First-principles data

[r2SCAN] Na2Ca4ZrNbSi4O17F (P21): E_form = -3.23 eV atom⁻¹
[r2SCAN] orthorhombic MnZnGa (Cmcm): E_form = -0.09 eV atom⁻¹
[r2SCAN+rVV10] monoclinic RbNaPbSe2 (C2/m): E_form = -0.96 eV atom⁻¹
[r2SCAN] cubic PdTe (Fm-3m): E_form = -0.29 eV atom⁻¹; vs measured: PdTe (P63/mmc): formation enthalpy -9 kcal/mol (298 K)
[r2SCAN+U] NiFePa2O8 (I-4): E_form = -2.79 eV atom⁻¹
[r2SCAN+rVV10] orthorhombic Na3Sr2YbBiAs2 (Amm2): E_form = -0.95 eV atom⁻¹
[r2SCAN] CrNi3As4 (P2/m): E_form = -0.28 eV atom⁻¹
[r2SCAN+U] monoclinic Ce2InBr8 (C2/m): E_form = -1.79 eV atom⁻¹
[r2SCAN] LaYAg2Pb2 (P3m1): E_form = -0.57 eV atom⁻¹
[r2SCAN] hexagonal La3RhSn3Ge2 (P-62m): E_form = -0.80 eV atom⁻¹
[r2SCAN] trigonal Y3Rh9GeB2 (P-3m1): E_form = -0.72 eV atom⁻¹
[r2SCAN+rVV10] CsCeTeS (P-6m2): E_form = -1.88 eV atom⁻¹
[r2SCAN+rVV10] tetragonal Tl3PbBr5 (P41): E_form = -0.99 eV atom⁻¹
[r2SCAN] tetragonal SrAl2Ge2 (I4/mmm): E_form = -0.41 eV atom⁻¹
[r2SCAN+U+rVV10] KMgFe2Cl8 (C2/m): E_form = -1.50 eV atom⁻¹
[r2SCAN+rVV10] monoclinic Rb2MgU2S6 (C2/m): E_form = -1.71 eV atom⁻¹
[r2SCAN] monoclinic LaRhC2 (Cc): E_form = -0.45 eV atom⁻¹
[r2SCAN] Sr3Ag3Ga8 (Immm): E_form = -0.41 eV atom⁻¹
[r2SCAN] hexagonal Li4Ba (P63/mmc): E_form = 0.00 eV atom⁻¹
[r2SCAN+rVV10] orthorhombic CsLaTeBr2 (Cmcm): E_form = -2.00 eV atom⁻¹
[r2SCAN] rhombohedral Sc3Mg8 (R-3m): E_form = -0.02 eV atom⁻¹
[r2SCAN] triclinic PaPuV2O8 (P1): E_form = -3.21 eV atom⁻¹
[r2SCAN+U] LiCoPaO4 (Imma): E_form = -2.74 eV atom⁻¹
[r2SCAN+rVV10] rhombohedral Na2NbI6 (R-3): E_form = -0.94 eV atom⁻¹
[r2SCAN] monoclinic Ca2Pt2Ag (C2/c): E_form = -0.79 eV atom⁻¹
[r2SCAN] monoclinic Ba3Mg7Ga4 (C2/m): E_form = -0.26 eV atom⁻¹
[r2SCAN+rVV10] FrLiMgSe2 (I-4m2): E_form = -1.51 eV atom⁻¹
[r2SCAN+rVV10] rhombohedral H2Si2O3 (R-3): E_form = -1.93 eV atom⁻¹
[r2SCAN] orthorhombic Pb2Al2Si2O9 (Pbcn): E_form = -2.69 eV atom⁻¹
[r2SCAN] VPt6Sn (P4/mmm): E_form = -0.46 eV atom⁻¹
[r2SCAN] La2ScMg (P4/mmm): E_form = 0.00 eV atom⁻¹
[r2SCAN] ScZn3 (Cmcm): E_form = -0.33 eV atom⁻¹